{"compound": "Rb3Bi2PuTe6", "space_group": "C2/m, #12", "method": "hybrid DFT (HSE06)", "theoretical band gap [eV]": 2.26}
{"compound": "Cu2BeGeTe4", "space_group": "I-4, #82", "method": "hybrid DFT (HSE06)", "theoretical band gap [eV]": 0.68}
{"compound": "Li3Y(BO3)2", "space_group": "P2_1/c, #14", "method": "hybrid DFT (HSE06)", "theoretical band gap [eV]": 6.98}
{"compound": "K2RaU2O7", "space_group": "I4/mmm, #139", "method": "hybrid DFT (HSE06)", "theoretical band gap [eV]": 3.76}
{"compound": "HgGaSeBr", "space_group": "P3m1, #156", "method": "hybrid DFT (HSE06)", "theoretical band gap [eV]": 1.55}
{"compound": "AgTiS2", "space_group": "R-3m, #166", "method": "DFT (r2SCAN)", "theoretical band gap [eV]": 0.00}
{"compound": "Ca3Pd8Ag", "space_group": "R3m", "method": "DFT (r2SCAN)", "theoretical band gap [eV]": 0.00}
{"compound": "Pd3InSb2", "space_group": "P2_1/m, #11", "method": "DFT (r2SCAN)", "theoretical band gap [eV]": 0.00}
{"compound": "CoZrBr6", "space_group": "C2/c, #15", "method": "r²SCAN+U+rVV10", "theoretical band gap [eV]": 2.69}
{"compound": "Na2CdPdF6", "space_group": "P21/c", "method": "hybrid DFT (HSE06)", "theoretical band gap [eV]": 3.87}
{"compound": "C5H8N4O6", "space_group": "P-1, #2", "method": "hybrid DFT (HSE06)", "theoretical band gap [eV]": 3.17}
{"compound": "Sc6TeSe2S3", "space_group": "C2/m", "method": "hybrid DFT (HSE06)", "theoretical band gap [eV]": 0.00}
{"compound": "Ba8Ag2Zn", "space_group": "C2/m, #12", "method": "DFT (r2SCAN)", "theoretical band gap [eV]": 0.00}
{"compound": "CaAu2Sn3", "space_group": "C2/m, #12", "method": "hybrid DFT (HSE06)", "theoretical band gap [eV]": 0.00}
{"compound": "Fr4USe4", "space_group": "I-42m, #121", "method": "r²SCAN+rVV10", "theoretical band gap [eV]": 0.95}
{"compound": "CdMnO2Cl", "space_group": "P2_1/m, #11", "method": "hybrid DFT (HSE06)", "theoretical band gap [eV]": 3.19}